Computed values

With DFT-LDA, we obtain for an antimony dopant on a tin site in ordered Sn0.2Ge0.2Si0.6 in R-3m (1 in 6) (remark: doubtful: it includes the strain energy of another functional's geometry) a ΔE_sub of 0.54 eV.

Calculations on a (111)-oriented Cu3Au-type Pt3In surface (6.9 Å film) with TM (remark: doubtful: it includes the strain energy of another functional's geometry) yield a γ_surf of 1.80 J m-2.